Calculated properties

Sc3Ag4Al4 (Immm), (101) face
functional: LDA
surface energy per unit area: 1.46 J m⁻²

GdMo5O8 (P21/c), (110) surface
functional: r2SCAN
surface energy per unit area: 2.08 J m⁻²

Mn2Al5 (P63/mmc), (0001) face
functional: r2SCAN
surface energy per unit area: 1.62 J m⁻²

Mn2ZnGa (P4/mmm), (211) face
functional: r2SCAN
surface energy per unit area: 1.51 J m⁻²